DFT results

[r2SCAN+rVV10] Cd2SnSiAs4 (space group I-4), (114) slab: surface energy σ = 0.80 J/m²
[r²SCAN] Ti3PdO (space group I4/mcm), (110) slab: surface energy σ = 1.99 J/m²
[r²SCAN] L12 FePd3 (space group Pm-3m), (110) surface: surface energy σ = 1.86 J/m²
[r2SCAN+rVV10] RhSb3 (space group Im-3), (301) surface: surface energy σ = 1.19 J/m²
[r²SCAN] triclinic BiTaO4, (010) slab: surface energy σ = 0.67 J/m²
[r²SCAN] MnNi14Al (space group P4/mmm), (101) slab: surface energy σ = 2.07 J/m²
[r²SCAN] InAlN2 (space group Pna2_1), (100) slab: surface energy σ = 1.85 J/m²
[r²SCAN] ZrFeSi (space group Pnma), (201) slab: surface energy σ = 2.52 J/m²
[r2SCAN+rVV10] PaHfTc2 (space group Fm-3m), (210) surface: surface energy σ = 2.19 J/m²
[r2SCAN+rVV10] Ag2CdGeSe4 (space group I-4), (103) slab: surface energy σ = 0.52 J/m²
[r2SCAN+rVV10] B1 MgTe, (100) slab: surface energy σ = 0.41 J/m²
[r²SCAN] Li3YPt2 (space group P-3m1), (01-13) slab: surface energy σ = 0.87 J/m²
[r²SCAN] CaZn3 (space group Cmcm), (132) slab: surface energy σ = 0.86 J/m²
[r²SCAN] CuAuAl2O4 (space group P-6m2), (10-10) slab: surface energy σ = 1.10 J/m²
[r²SCAN] LaGeSe3 (space group P21/c), (011) surface: surface energy σ = 0.37 J/m²
[r²SCAN] CuZnGaTe3 (space group Cm), (51-2) slab: surface energy σ = 0.37 J/m²
[r2SCAN+rVV10] Ag2InAlTe2Se2 (space group C2), (20-1) slab: surface energy σ = 0.66 J/m²
[r²SCAN] Th2Se3 (space group Pnma), (101) slab: surface energy σ = 0.60 J/m²
[GGA-PBEsol] WCo (space group P6_3/mmc), (10-10) slab, nonmagnetic calculation: surface energy σ = 3.46 J/m²
[r2SCAN+D4] Hf3S2 (space group I4/mmm), (001) slab: surface energy σ = 0.27 J/m²
[r²SCAN] cubic perovskite SrCoO3, (221) slab: surface energy σ = 1.01 J/m²
[r2SCAN+D3] AsTeSe4 (space group C2/m), (11-1) slab: surface energy σ = 0.28 J/m²
[r²SCAN] Mn5Fe (space group Cmmm), (100) slab: surface energy σ = 1.77 J/m²
[r²SCAN] Al16Ti7TcO40 (space group Fmm2), (011) slab: surface energy σ = 1.05 J/m²